First-principles data

Within ωB97M-V//r2SCAN+rVV10 with a CCSD(T) cluster correction, the reaction O-H* + InMe3 → O-InMe2* + CH4 (InMe3 = trimethylindium) on amorphous SiO$_2$ with 4.1×10¹⁴ OH/cm² (in-plane cell area 1.45 nm²) (remark: not checked against measurements; one patch of a glass that a learned potential made; the slab has a lower form) is found to have a reaction energy from the separated reactants to the adsorbed products of -2.02 eV, a ΔE$_{rxn}$ (separated reactants → separated products) of -1.87 eV and a desorption energy E$_{des}$ of the gas-phase product of 0.15 eV. Within RPBE//rev-vdW-DF2, C–H scission of CpH* to (Cp)* and H* over the CoAl(110) facet terminated by aluminum and cobalt (remark: not checked against measurements) is found to have a ΔE of reaction with adsorbates at infinite separation of 0.01 eV. Within optB88-vdW//rev-vdW-DF2, the reaction Rh(cod)(Cp)* → Rh(cod)* + (Cp)* on Rh(111) (cod: 1,5-cyclooctadiene) (remark: this method puts whole depositions too far uphill) is found to have a ΔE of reaction with adsorbates at infinite separation of -2.10 eV. The reaction Si-CH3 + H2O → Si-OH + CH4 of one molecule with one Si-CH3 bond in a-SiCN:H with 39 at.% H (modeled as Si$_{36}$N$_{22}$C$_{28}$H$_{54}$) (at one 1.85 Å Si–C linkage selected for a low-energy final state, target Si bonded to 2 N and 2 C, leaving C to 3 H and 1 Si, with Si–C–X angles of 108°, 110° and 114°) was studied in r2SCAN+rVV10 (remark: this method missed its lab check on reaction energies; the glass is a bond-switching model), where its energy of reaction (referenced to the free gas and pristine glass, with the byproduct desorbed to the gas phase, negative when favorable) equals -1.75 eV. Within RPBE//rev-vdW-DF2, the reaction CNH* → CN* + H* on Si-terminated hexagonal MoSi2(10-11) (remark: not checked against measurements; the surface itself rearranges) is found to have a ΔE of reaction with adsorbates at infinite separation of -0.20 eV. cleavage of fluorine from surface-bound SiF$_3$I, with SiF$_2$I and F both staying adsorbed, on tetragonal WSi$_2$(112) terminated by silicon was studied in rev-vdW-DF2 (remark: not checked against measurements), where its ΔE of reaction with adsorbates at infinite separation equals -1.16 eV. the reaction Ti(N(CH3)2)2(C2H5)Cl* → Ti(N(CH3)2)2(C2H4)Cl* + H* on Al-terminated γ-TiAl(110) was studied in rev-vdW-DF2 (remark: this method puts whole depositions too far uphill), where its ΔE of reaction with adsorbates at infinite separation equals 0.15 eV. Within rev-vdW-DF2, the reaction HMe-amd* → Me-amd* + H* on Al/Ir-terminated IrAl(110) (HMe-amd: N,N'-dimethylacetamidine, Me-amd: N,N'-dimethylacetamidinate) (remark: not checked against measurements) is found to have a ΔE of reaction with adsorbates at infinite separation of -0.47 eV.